Calculated properties

Q: What does r²SCAN+rVV10 give for a cluster of 3 Mo atoms on TiN(111) where the next N layer is replaced in full by O (most stable configuration found, no reaction with the surface) (remark: this method missed its lab check; an idealized termination)?
A: The energy gain per atom on clustering of isolated adatoms (positive if clustering is favorable) is 0.40 eV, the adatom detachment energy (one atom, final state an isolated adatom) is 0.90 eV, the excess energy per atom relative to the bulk metal is 2.94 eV and the E_b/n relative to isolated gas-phase atoms (positive = bound) is 3.05 eV.

Q: What does DFT (PBEsol) give for Rh_6/CH3–Si(111) (one CH3 on each top-layer Si atom) (most stable configuration found, no reaction with the surface) (remark: the same calculation in r2SCAN+rVV10 missed its lab check; may include a change of the surface itself; an atom lies within the surface; includes the cost of raising sunken adatoms to the surface; rests on an intact structure that is metastable against reacting with the surface)?
A: The energy gain per atom on clustering of isolated adatoms (positive if clustering is favorable) is -1.87 eV and the adatom detachment energy (one atom, final state an isolated adatom) is -1.43 eV.

Task: estimate the HSE06+D3(BJ)//r²SCAN+rVV10 result for an adsorbed manganese cluster of 2 atoms on single-layer MoS2 (most stable configuration found, no reaction with the surface) (remark: the same calculation in r2SCAN+rVV10 missed its lab check; rests on an intact structure that is metastable against reacting with the surface).
Answer: energy gain per atom on clustering of isolated adatoms (positive if clustering is favorable) 0.16 eV, adatom detachment energy (one atom, final state an isolated adatom) 0.32 eV and E_b/n relative to isolated gas-phase atoms (positive = bound) 1.09 eV

Q: What does RPBE give for gold cluster (n = 3) on a bare theta-phase TaN(0001) substrate with an tantalum-terminated surface (most stable configuration found, no reaction with the surface) (remark: the same calculation in r2SCAN+rVV10 missed its lab check)?
A: The energy gain per atom on clustering of isolated adatoms (positive if clustering is favorable) is -0.09 eV, the adatom detachment energy (one atom, final state an isolated adatom) is -0.13 eV, the excess energy per atom relative to the bulk metal is -1.07 eV and the E_b/n relative to isolated gas-phase atoms (positive = bound) is 3.53 eV.

Task: estimate the DFT (PBEsol) result for a 3-atom Cu cluster on hydroxylated α-Al2O3(0001), with 15.3 bridging OH per nm² (most stable configuration found, no reaction with the surface) (remark: the same calculation in r2SCAN+rVV10 missed its lab check).
Answer: energy gain per atom on clustering of isolated adatoms (positive if clustering is favorable) 1.03 eV, excess energy per atom relative to the bulk metal 2.11 eV and E_b/n relative to isolated gas-phase atoms (positive = bound) 1.97 eV

Task: estimate the rev-vdW-DF2 result for a 6-atom Al cluster on the bare GaN(10-10) surface (most stable configuration found, no reaction with the surface) (remark: the same calculation in r2SCAN+rVV10 missed its lab check; a larger cell may hold a lower, longer shape; the flat form isn't level).
Answer: energy gain per atom on clustering of isolated adatoms (positive if clustering is favorable) 0.62 eV, adatom detachment energy (one atom, final state an isolated adatom) 0.59 eV, excess energy per atom relative to the bulk metal -0.17 eV, E_b/n relative to isolated gas-phase atoms (positive = bound) 3.51 eV, fragmentation energy into adsorbed clusters of 4 and 2 atoms 0.95 eV and fragmentation energy into adsorbed clusters of 3 and 3 atoms 1.41 eV

Q: What does rev-vdW-DF2 give for Ni_4 cluster on α-cristobalite SiO2(101) with 4.9 single silanols per nm² (most stable configuration found, no reaction with the surface) (remark: the same calculation in r2SCAN+rVV10 missed its lab check; may include a change of the surface itself; rests on an intact structure that is metastable against reacting with the surface; a cluster changed between flat and heaped in this method; the flat form isn't level)?
A: The energy gain per atom on clustering of isolated adatoms (positive if clustering is favorable) is 1.08 eV, the adatom detachment energy (one atom, final state an isolated adatom) is 1.74 eV, the excess energy per atom relative to the bulk metal is 2.29 eV and the fragmentation energy into adsorbed clusters of 2 and 2 atoms is 2.37 eV.

Task: estimate the RPBE result for adsorbed Ti cluster of size n = 3 on Cu(111) (most stable configuration found, no reaction with the surface) (remark: the same calculation in r2SCAN+rVV10 missed its lab check).
Answer: energy gain per atom on clustering of isolated adatoms (positive if clustering is favorable) 0.70 eV, adatom detachment energy (one atom, final state an isolated adatom) 1.36 eV, excess energy per atom relative to the bulk metal 1.17 eV and E_b/n relative to isolated gas-phase atoms (positive = bound) 3.65 eV